DFT results

## Ni2Si (dinickel silicide) (#62), freestanding [010]-oriented nanowire, 0.47 nm in diameter,, 6 atoms per repeat, as Ni4Si2
r2SCAN results
broken-bond fraction of the ideal bulk-truncated structure (bulk bonds ≤ 2.78 Å): 50 %
undercoordinated atom fraction (as cut, before relaxation): 100 %

## Mo (molybdenum) (#229), freestanding [110]-oriented nanowire, 0.79 nm in diameter,, 14 atoms per repeat
r2SCAN results
broken-bond fraction of the ideal bulk-truncated structure (bulk bonds ≤ 3.28 Å): 37 %
undercoordinated atom fraction (as cut, before relaxation): 86 %

## CoAl (Pm-3m), free-standing 0.93 nm diameter [110] nanowire, 24 atoms per repeat, as Al12Co12
PBEsol results
broken-bond fraction of the ideal bulk-truncated structure (bulk bonds ≤ 2.93 Å): 27 %
undercoordinated atom fraction (as cut, before relaxation): 75 %

## Os (P63/mmc), free-standing 0.96 nm diameter [2-1-10] nanowire, 14 atoms per repeat
r2SCAN results
broken-bond fraction of the ideal bulk-truncated structure (bulk bonds ≤ 3.21 Å): 25 %
undercoordinated atom fraction (as cut, before relaxation): 71 %

## Au (gold) (#225), freestanding [111]-oriented nanowire, 0.56 nm in diameter,, 10 atoms per repeat
r2SCAN results
broken-bond fraction of the ideal bulk-truncated structure (bulk bonds ≤ 3.5 Å): 50 %
undercoordinated atom fraction (as cut, before relaxation): 100 %